DFT results

ordered Cs0.2K0.8Br in I4/m by r2SCAN+rVV10 → density ρ 3.04 g/cc, decomposition energy ΔEd (compound minus competing phases) 26 meV atom⁻¹, cohesive energy 3.16 eV/atom
Rb3GdI6 in P21/c by DFT (PBE) → density ρ 3.82 g/cc, decomposition energy ΔEd (compound minus competing phases) -12 meV atom⁻¹, cohesive energy 2.89 eV/atom
Y2Bi2Te3 in R-3m by r2SCAN+rVV10 → density ρ 6.64 g/cc, decomposition energy ΔEd (compound minus competing phases) 71 meV atom⁻¹, cohesive energy 4.17 eV/atom, density of states at the Fermi energy 0.26 per eV per atom
KNi2Sn5As3 in R3m by r2SCAN meta-GGA → density ρ 6.16 g/cc, cohesive energy 3.35 eV/atom, density of states at the Fermi energy 0.356 per eV per atom
NbMo2Rh in P42/mmc by r2SCAN meta-GGA → density ρ 10.20 g/cc, cohesive energy 5.86 eV/atom, density of states at the Fermi energy 1.37 per eV per atom
ScCrC2 in P63/mmc, no spin by r2SCAN meta-GGA → density ρ 4.91 g/cc, cohesive energy 6.05 eV/atom, density of states at the Fermi energy 0.432 per eV per atom
EuPd in Cmcm by r2SCAN meta-GGA → density ρ 8.65 g/cc, cohesive energy 3.85 eV/atom, density of states at the Fermi energy 0.97 per eV per atom
Li2ZrBr6 in Fddd by r2SCAN meta-GGA → density ρ 3.81 g/cc, decomposition energy ΔEd (compound minus competing phases) 5 meV atom⁻¹, cohesive energy 3.55 eV/atom
rock-salt rubidium bromide by DFT (PBE) → density ρ 3.18 g/cc, decomposition energy ΔEd (compound minus competing phases) -1137 meV atom⁻¹, cohesive energy 2.85 eV/atom; vs experiment: density 3.35 g/cm³ (face-centred cubic), cohesive energy 3.05 eV per atom
LiMn6Zn2Ge4 in Amm2 by r2SCAN meta-GGA → density ρ 6.38 g/cc, cohesive energy 3.12 eV/atom, density of states at the Fermi energy 0.312 per eV per atom
Li8Sb2O8(O2) in Pc by r2SCAN meta-GGA → density ρ 4.17 g/cc, decomposition energy ΔEd (compound minus competing phases) 21 meV atom⁻¹
VO2 in P21/c by r2SCAN+U → density ρ 4.16 g/cc, decomposition energy ΔEd (compound minus competing phases) 17 meV atom⁻¹; vs experiment: density 4.68 g/cm³
Cu2ZnTiS4 in P222 by r2SCAN meta-GGA → density ρ 3.78 g/cc, cohesive energy 4.02 eV/atom
FrFeMo2O8 in Pnma by r2SCAN+U → density ρ 4.92 g/cc, decomposition energy ΔEd (compound minus competing phases) 13 meV atom⁻¹
Os2ReO6 in P21/c by r2SCAN meta-GGA → density ρ 11.27 g/cc, decomposition energy ΔEd (compound minus competing phases) 117 meV atom⁻¹, cohesive energy 5.73 eV/atom, density of states at the Fermi energy 0.27 per eV per atom
Ti3Pt in Pm-3n by r2SCAN meta-GGA → density ρ 8.82 g/cc, decomposition energy ΔEd (compound minus competing phases) -117 meV atom⁻¹, cohesive energy 5.63 eV/atom, density of states at the Fermi energy 0.71 per eV per atom
Os2MnGe in Fm-3m by r2SCAN meta-GGA → density ρ 15.61 g/cc, decomposition energy ΔEd (compound minus competing phases) 60 meV atom⁻¹, cohesive energy 5.86 eV/atom, density of states at the Fermi energy 0.51 per eV per atom
CsPtO2 in C2/m by r2SCAN meta-GGA → density ρ 6.02 g/cc, cohesive energy 4.07 eV/atom
K2Ni2Sn(CN)4 in Fmm2 by r2SCAN meta-GGA → density ρ 3.15 g/cc, decomposition energy ΔEd (compound minus competing phases) 137 meV atom⁻¹, cohesive energy 5.05 eV/atom
KLiS in P4/nmm by DFT (PBE) → density ρ 1.97 g/cc, decomposition energy ΔEd (compound minus competing phases) -26 meV atom⁻¹, cohesive energy 3.09 eV/atom
CsGaSn2S6 in P1 by r2SCAN meta-GGA → density ρ 3.72 g/cc, decomposition energy ΔEd (compound minus competing phases) -10 meV atom⁻¹, cohesive energy 3.58 eV/atom
InThSe3 in P-3m1 by r2SCAN+rVV10 → density ρ 6.07 g/cc, decomposition energy ΔEd (compound minus competing phases) 108 meV atom⁻¹, cohesive energy 4.80 eV/atom
Fe2O(PO4) in C2/c by r2SCAN+U → density ρ 4.11 g/cc; vs experiment: Fe2O(PO4) (Pnma): density 4.18 g/cm³ (single crystal, direct density measurement)
MnSiP2 in I-42d by r2SCAN meta-GGA → density ρ 3.08 g/cc, decomposition energy ΔEd (compound minus competing phases) -21 meV atom⁻¹, cohesive energy 4.06 eV/atom